| Crystal | Symmetry | System | Theory | Remark | Result |
|---|---|---|---|---|---|
| half-Heusler ScNiBi | F-43m | (110) surface, 8.7 Å film | r2SCAN | - | mean distance to the nearest neighbour 2.565 Å; distance between the film's outermost nuclei 7.034 Å; shortest distance between two atoms 2.415 Å |
| t-hafnium oxide | - | - | r2SCAN | doubtful: two programs disagree under PBEsol | mean distance to the nearest neighbour 2.051 Å; mean distance from Hf to its 4 nearest neighbours 2.051 Å |